Computed values

1. rhombohedral Zn2SnGeO6 [No. 146], biaxially strained by -4.5% in the (0001) plane: SevenNet-l3i5 (machine-learned potential) E_strain 53.99 meV/atom, avg. in-plane stress (+ = tension) -18.41 GPa
2. MgCdZn2O4 [P3m1], P3m1 order with 30% unlike pairs: HSE06@PBE theoretical energy gap 1.97 eV